Simulation summary

Calculations on a (100)-oriented slab of AlSb (aluminum antimonide) (≈14 Å thick, Sb → As substitution at the outermost Sb sites) with PW91 yield a workfunction of 4.29 eV.

Calculations on a (001) slab of RhCo₂ (Immm, No. 71) (thickness t = 15.4 Å) with PBEsol yield a workfunction of 4.49 eV.

Calculations on the (001) surface of beta-WB (Cmcm) (9.3 Å film) with r2SCAN yield a workfunction of 4.49 eV.

Calculations on a (110) slab of B2 MgSc (thickness t = 12.6 Å) with PBEsol yield a workfunction of 3.84 eV.

Calculations on a (001) slab of C54 titanium disilicide (Fddd, No. 70) (thickness t = 6.4 Å) with PBE yield a workfunction of 3.83 eV. Measurements on TiSi2 (Fddd) find a work function of 3.95 eV.

With AM05, we obtain for a (110) slab of tetrataenite (FeNi) (thickness t = 3.5 Å) a workfunction of 4.39 eV.

Calculations on a (001) slab of rock salt indium nitride (thickness t = 11.8 Å) with RPBE yield a workfunction of 4.06 eV.

With LDA+SOC, we obtain for a (100) slab of Cu₂As (P4/nmm, No. 129) (thickness t = 9.4 Å) a workfunction of 5.11 eV.